At the r²SCAN level, ordered AlP0.25As0.75 (space group #121) shows a volume per atom of 22.2 Å³ per atom.

At the GGA-PBE level, Co4La2MgGe4 (space group #63) shows a volume per atom of 17.7 Å³ per atom.